hexagonal ordered W$_{0.5}$Mo$_{0.5}$SeTe (P-6m2)
functional: vdW-DF-C09
average volume per atom: 22.4 Å³/atom

trigonal YTiZr$_2$ (P3m1), -0.5% isotropic strain within the (0001) plane
functional: DFT (r2SCAN)
near-Fermi-level density of states (DOS, window half-width ≈ 0.4 eV): 1.150 states/eV per atom

orthorhombic YFeCu (Imma), -1% isotropic strain within the (001) plane
functional: DFT-PBE
average volume per atom: 16.3 Å³/atom

tetragonal LiIn$_3$As$_2$Se$_2$ (P-4m2)
functional: PET-OMAD-S (machine-learned potential)
lowest zone-center optical phonon frequency (negative if imaginary): 40.39 cm-1